Calculated properties

InGaP₂(110)/Sc interface by r²SCAN -> interfacial energy -4.65 J/m^2
ZnO(10-10)/YPt₃ interface by r²SCAN -> interfacial energy -0.06 J/m^2
YIr on AlP(001) by r²SCAN -> interfacial energy -0.20 J/m^2
AlSb(001)/NiAs interface by r²SCAN -> interfacial energy 0.67 J/m^2
Sc3In on AlN(10-10) by r²SCAN -> interfacial energy 0.41 J/m^2
MgGa2 on GaN(0001) by r²SCAN -> interfacial energy 0.97 J/m^2
ZnSe(001)/Mg interface by r²SCAN -> interfacial energy -1.50 J/m^2
ZnTe(001)/Pt₃Sn interface by r²SCAN -> interfacial energy 0.93 J/m^2
α-Ga₂O₃(11-20)/WIr interface by r²SCAN -> interfacial energy 1.00 J/m^2
InP(110)/LaCu₂ interface by r²SCAN -> interfacial energy -1.31 J/m^2
TiAl on ZnTe(110) by r²SCAN -> interfacial energy 0.85 J/m^2
LaSi on Si(110), with segregated In by r²SCAN -> interfacial energy 0.50 J/m^2
NiSi2 on CdZnTe2(001) by r²SCAN -> interfacial energy 0.95 J/m^2
ZnO(10-10)/VRh₃ interface by r²SCAN -> interfacial energy 1.57 J/m^2
Au on diamond(111) by r²SCAN -> interfacial energy 4.57 J/m^2
Ge(110)/Sc₃CoC₄ interface by r²SCAN -> interfacial energy 0.18 J/m^2
AlAs(001)/PtAl₂ interface by r²SCAN -> interfacial energy 1.12 J/m^2
GaAs(100)/Pd₃B interface by r²SCAN -> interfacial energy 0.58 J/m^2
ZrAl3 on Ge(001) by r²SCAN -> interfacial energy 1.04 J/m^2
SrGe on α-Ga2O3(0001) by r²SCAN -> interfacial energy -3.09 J/m^2
Ni4B3 on GaAs(001) by r²SCAN -> interfacial energy 1.36 J/m^2
β-Ga₂O₃(100)/WP₂ interface by r²SCAN -> interfacial energy 2.21 J/m^2
F-terminated diamond(111)/Ni₂In₃ interface by r²SCAN -> interfacial energy -4.68 J/m^2
AlGaN₂(10-10)/TaPd₂ interface by r²SCAN -> interfacial energy 1.58 J/m^2